DFT results

1. α-cristobalite SiO2(101) surface with 4.9 single silanol groups per nm², band of the C-C stretch of CH3 bonded to C (mixed with the skeletal bend at C bonded to three C and Hf; 2 modes per cell) at the reacting site after the step O-H* + Hf(MeCp)2Me(OMe) → O-Hf(MeCp)2Me* + MeOH, lateral cell size 1.6 nm²: r2SCAN+rVV10 (remark: the product may have lower forms) bond length averaged over the stretching bonds 1.496 Å, k∥ (Cartesian, interatomic, along the bond) 21.7 eV/Å², weight of the assigned motion in the band 41 %
2. H2* → 2 H* on Al/Sc-terminated Al3Sc(111) with 6.0 I atoms per nm² preadsorbed, simulation cell of 1.16 nm² in the surface plane: RPBE//rev-vdW-DF2 ETS − EIS, with the adsorbed reactant as initial state 0.70 eV, activation energy of the reverse reaction from the separately adsorbed products 0.96 eV, ETS relative to the gas-phase reactant 0.71 eV
3. Sc adatom defect in free-standing monolayer MoSe2 (2H phase): hybrid DFT (HSE06) (remark: such values missed their lab check) E(2+/+) - E_VBM 0.43 eV, E_CBM - E(2+/+) 1.54 eV, defect level ε(+2/+1) with respect to the vacuum level -5.29 eV
4. reaction TiCpCl3* → Ti(cyclo[CCHCHCHCH])Cl3* + H* on Si-terminated C54-TiSi2(111) precovered with 8.8 Si per nm², simulation cell of 1.36 nm² in the surface plane: harmonic transition-state theory on rev-vdW-DF2 (remark: this method missed its lab check on clean surfaces' barriers; the barrier may be far too high, as the top wasn't joined to the reactant; no saddle, as the path falls straight to the products; may be too fast, as any rise to the separated fragments isn't counted) log10 of the forward rate coefficient in s⁻¹ at 200 °C 2.8, log10 of the forward rate coefficient in s⁻¹ at 300 °C 4.4, log10 of the forward rate coefficient in s⁻¹ at 400 °C 5.6, log10 of the reactive sticking coefficient at 300 °C -8.0
5. the aqueous cleavage of the Si-N bond of SiF3-NHSiH3 (a cluster model of silicon nitride) by H3PO4, 2 further explicit waters, etchant at 1 mol/L, an alternative to the lowest path found, associative path: r2SCAN-D4/SMD//B3LYP-D4 (remark: this method missed its lab check; ωB97M-V's Si-N barriers are far below those from measured etch rates) Gibbs free energy barrier at 25 °C (largest rise from the reactants or any preceding minimum) 42.5 kJ mol⁻¹
6. substitutional Al on an Zr site near the amorphous ZrO2/amorphous Al2O3 interface, 4.7 Å from interface 1 in a-ZrO2, coordinated by 6 O: hybrid DFT (HSE06) (remark: one site in one model; a metastable level; involves a charge at which the stack's own anions bond to each other; not converged with the cell's size; this method missed its lab check) +1/0 CTL referenced to the VBM of amorphous ZrO2 1.45 eV, CTL (+1/0) depth below the a-ZrO2 CBM 3.61 eV, +1/0 CTL referenced to the VBM of amorphous Al2O3 1.48 eV, CTL (+1/0) depth below the a-Al2O3 CBM 3.96 eV
7. bare Ir(111), C atom (in C8H20N2Si; bonded to N and 3 C; C-N 1.49 Å, C-C 1.53 Å) of reacted SiH2(NHtBu)2 (split into C8H20N2Si (on Ir) and 2 × H (on Ir)), coverage 0.63 per nm²: RPBE ΔSCF on r2SCAN+rVV10 geometries (remark: not checked against measurements; other products may be lower; a charge-transfer final state, so the main line may lie higher) core-level C 1s binding-energy shift (relative to C bonded to N and 3 C in gaseous SiH2(NHtBu)2, after adding the adsorbate-free surface's work function) -0.23 eV
8. monoclinic HfO2 [P21/c], F on O's site next to Ti on Hf's site, charge 0, spin 1/2, on the O site with 3 Hf at a mean 2.08 Å, about C1 symmetry, nucleus: Hf with 7 O at 2.04 to 2.25 Å, 3.32 Å from the atom with the most spin: PBEsol on HSE06 geometries (remark: hardly checked against measurements for such a metal; the isotropic part lacks core polarization) ¹⁷⁷Hf Fermi contact hyperfine interaction 8.27 MHz, ¹⁷⁷Hf anisotropic hyperfine parameter b (A∥ = a + 2b) 0.25 MHz